Computed values

compound; space group; theory; modulus of rigidity [GPa]; modulus of elasticity in tension [GPa]
monoclinic Ir2Ni2Rh; C2/m; r²SCAN; 136; 352
trigonal SrI2·6H2O; P321; r2SCAN+rVV10; 8; 22